First-principles data

r²SCAN run on corundum-type Mg4Ta2O9 finished: elastic shear modulus = 86 GPa, Young's modulus = 219 GPa